Computed values

r2SCAN+rVV10 gives the reaction Al* + 3 F* + 2 NMe3(g) → Al vacancy + AlF3(NMe3)2(g) at a top Al atom (originally bonded to 3 F and 3 O) on fluorinated α-Al2O3(0001), θ(F) = 10.2 nm⁻² (reconstructed surface, 1.37 nm² cell) (remark: not checked against measurements; the surface has many rebuilt forms, and lower ones may exist) an overall reaction energy per atom removed of 1.58 eV.
r2SCAN+rVV10 gives the reaction La* + 3 Cl* + PF3(g) → La vacancy + LaCl3(PF3)(g) at a top La atom (originally bonded to 8 Cl) on LaCl3(10-10) (1.96 nm² cell) (remark: not checked against measurements) an overall reaction energy per atom removed of 4.42 eV.
r2SCAN+rVV10 gives the etch reaction FeCl2(s) + 2 pyridine(g) → FeCl2(py)2(g) (py = pyridine) of FeCl2 (bulk) [C2/m] an overall reaction energy per atom removed of -0.49 eV.
rev-vdW-DF2//r2SCAN+rVV10 gives the etch reaction MgCl2(s) + Htfac(g) → MgCl(tfac)(g) + HCl(g) (tfac = trifluoroacetylacetonate) of MgCl2 (bulk) [R-3m] (remark: only r2SCAN+rVV10 has a lab check's verdict) an overall reaction energy per atom removed of 1.82 eV.
r2SCAN+rVV10 gives the etch reaction LaF3(s) + 2 Hdmae(g) → LaF(dmae)2(g) + 2 HF(g) (dmae = 2-dimethylaminoethoxide) of bulk LaF3 [P-3c1] an overall reaction energy per atom removed of 4.84 eV.
RPBE//r2SCAN+rVV10 gives the reaction Al* + 3 F* + 2 Zn(C2H5)2(g) → Al vacancy + AlF(C2H5)2(g) + 2 ZnF(C2H5)(g) at a top Al atom (originally bonded to 6 F) on sixfold-coordinated site on the α-AlF3 (01-12) surface (surface area of 1.92 nm² per cell) (remark: r2SCAN+rVV10 missed its lab check on which materials etch) an overall reaction energy per atom removed of 4.55 eV.
r2SCAN+rVV10 gives the reaction Mg* + 2 F* + 2 NMe3(g) → Mg vacancy + MgF2(NMe3)2(g) at a top Mg atom (originally bonded to 5 F) on MgF2(110) slab (surface area of 1.58 nm² per cell) (remark: not checked against measurements) an overall reaction energy per atom removed of 3.63 eV.
HSE06-D3(BJ)//r2SCAN+rVV10 gives the etch reaction PbF2(s) + CO(g) → PbF2(CO)(g) of PbF2 (bulk) [Fm-3m] (remark: only r2SCAN+rVV10 has a lab check's verdict) an overall reaction energy per atom removed of 2.27 eV.
rev-vdW-DF2//r2SCAN+rVV10 gives the reaction Sn* + 4 iPrOH(g) → Sn vacancy holding 4 H + Sn(OiPr)4(g) at a top Sn atom (originally bonded to 5 O) on bare rutile SnO2(110) (1.29 nm² cell) (remark: r2SCAN+rVV10 missed its lab check on which materials etch; sensitive to the slab's thickness) an overall reaction energy per atom removed of -0.55 eV.
rev-vdW-DF2//r2SCAN+rVV10 predicts that the etch reaction ZrF4(s) + H2O(g) → ZrF3(OH)(g) + HF(g) of bulk ZrF4 [C2/c] (remark: only r2SCAN+rVV10 has a lab check's verdict) has an overall reaction energy per atom removed of 2.39 eV.
ωB97M-V//r2SCAN+rVV10 predicts that the reaction Zr* + 4 F* + H2O(g) → Zr vacancy + ZrF3(OH)(g) + HF(g) at a top Zr atom (originally bonded to 6 F; already out on the surface, 6.4 Å from its lattice site) on fluorinated monoclinic ZrO2(-111), with 18.0 F per nm² (in a rebuilt form of the surface, 1.33 nm² cell) (remark: r2SCAN+rVV10 missed its lab check on which materials etch; the surface has many rebuilt forms, and lower ones may exist; the surface is metastable, as it has a lower form) has an overall reaction energy per atom removed of 3.01 eV.
ωB97M-V//r2SCAN+rVV10 gives the reaction Y* + 3 Hdmae(g) → Y vacancy holding 3 H + Y(dmae)3(g) (dmae = 2-dimethylaminoethoxide) at a top Y atom (originally bonded to 5 O) on clean bixbyite Y2O3(111) (surface area of 1.94 nm² per cell) (remark: r2SCAN+rVV10 missed its lab check on which materials etch) an overall reaction energy per atom removed of -0.28 eV.
RPBE//r2SCAN+rVV10 gives the reaction Zn* + 2 F* + 2 HCOOH(g) → Zn(HCOO)2(g) + 2 HF(g) at the added Zn atom (originally bonded to 5 F) on ZnF2(110) plus one ZnF2 unit (surface area of 1.65 nm² per cell) (remark: r2SCAN+rVV10 missed its lab check on which materials etch) an overall reaction energy per atom removed of 0.55 eV.
ωB97M-V//r2SCAN+rVV10 gives the reaction Sc* + 3 F* + 3 SiI4(g) → Sc vacancy + ScI3(g) + 3 SiFI3(g) at a top Sc atom (originally bonded to 6 F) on ScF3(100) surface at a six-coordinate site (surface area of 1.62 nm² per cell) (remark: r2SCAN+rVV10 missed its lab check on which materials etch; includes a rearrangement of the surface; the vacancy's form may be peculiar to r2SCAN+rVV10) an overall reaction energy per atom removed of 3.60 eV.
rev-vdW-DF2//r2SCAN+rVV10 predicts that the reaction Fe* + 2 HCl(g) + 2 pyridine(g) → FeCl2(py)2(g) + H2(g) (py = pyridine) at the added Fe atom (originally bonded to 4 Fe) on Fe(110) with a single adatom (surface area of 1.44 nm² per cell) (remark: not checked against measurements) has an overall reaction energy per atom removed of -2.26 eV.
HSE06-D3(BJ)//r2SCAN+rVV10 predicts that the etch reaction PdCl2(s) + CF3COOH(g) → PdCl(CF3COO)(g) + HCl(g) of PdCl2 (bulk) [Pnnm] (remark: only r2SCAN+rVV10 has a lab check's verdict) has an overall reaction energy per atom removed of 3.27 eV.
HSE06-D3(BJ)//r2SCAN+rVV10 predicts that the etch reaction InF3(s) + Hacnac(g) → InF2(acnac)(g) + HF(g) (acnac = 4-iminopent-2-en-2-olate) of bulk InF3 [R-3c] (remark: only r2SCAN+rVV10 has a lab check's verdict) has an overall reaction energy per atom removed of 2.35 eV.
RPBE//r2SCAN+rVV10 predicts that the reaction Fe* + 3 F* + 3 Al(CH3)3(g) → Fe vacancy + Fe(CH3)3(g) + 3 AlF(CH3)2(g) at a top Fe atom (originally bonded to 5 F) on FeF3(01-12) (5-fold-coordinated site) (surface area of 1.33 nm² per cell) (remark: r2SCAN+rVV10 missed its lab check on which materials etch) has an overall reaction energy per atom removed of 0.56 eV.
rev-vdW-DF2//r2SCAN+rVV10 gives the etch reaction SrF2(s) + 2 CF3COOH(g) → Sr(CF3COO)2(g) + 2 HF(g) of SrF2 (bulk) [Fm-3m] (remark: only r2SCAN+rVV10 has a lab check's verdict) an overall reaction energy per atom removed of 3.24 eV.
r2SCAN+rVV10 gives the reaction Ni* + 2 F* + HBr(g) → Ni vacancy + NiFBr(g) + HF(g) at a top Ni atom (originally bonded to 5 F) on NiF2(110) slab (surface area of 1.20 nm² per cell) (remark: this method missed its lab check on which materials etch) an overall reaction energy per atom removed of 4.93 eV.
r2SCAN+rVV10 gives the reaction Ca* + 2 Hhfac(g) → Ca vacancy holding 2 H + Ca(hfac)2(g) at a top Ca atom (originally bonded to 5 O) on bare (100) facet of CaO (surface area of 1.37 nm² per cell) (remark: this method missed its lab check on which materials etch) an overall reaction energy per atom removed of -1.06 eV.
rev-vdW-DF2//r2SCAN+rVV10 gives the reaction Ga* + 3 HCl(g) + N2H4(g) → Ga vacancy holding 3 H + GaCl3(N2H4)(g) at a top Ga atom (originally bonded to 3 O) on bare (010) surface of β-Ga2O3 (surface area of 1.37 nm² per cell) (remark: not checked against measurements; the surface is metastable, as it has a lower form) an overall reaction energy per atom removed of -5.10 eV.
ωB97M-V//r2SCAN+rVV10 gives the reaction Mn* + 2 Cl* + 2 THF(g) → Mn vacancy + MnCl2(THF)2(g) at a top Mn atom (originally bonded to 5 Cl) on MnCl2(10-14) slab (surface area of 1.58 nm² per cell) (remark: not checked against measurements) an overall reaction energy per atom removed of 1.06 eV.
r2SCAN+rVV10 gives the etch reaction W(s) + 6 CO(g) → W(CO)6(g) of W(s) [Im-3m] (remark: not checked against measurements) an overall reaction energy per atom removed of -5.09 eV.